{"compound": "ZrTa2Nb6", "space_group": "#12", "method": "r²SCAN", "mean Bader basin volume (Zr) [Å³]": 15.6, "mean Bader basin volume (Ta) [Å³]": 20.2, "mean Bader basin volume (Nb) [Å³]": 18.4}
{"compound": "CoVAsO6", "space_group": "#163", "method": "r²SCAN+U shifted to the HSE06 gap", "calculated onset above band gap [eV]": 0.16, "onset of direct absorption at 10 per μm [eV]": 2.52, "direct absorption at 589 nm [per μm]": 0.00, "efficiency of an ideal solar cell 0.5 μm thick by direct absorption [%]": 14.8}
{"compound": "MoB2O6", "space_group": "#5", "method": "r²SCAN", "elastic constant (C46) [GPa]": -17.1}
{"compound": "Ti7SiN8", "space_group": "#225", "method": "HSE06", "calculated band gap [eV]": 0.00}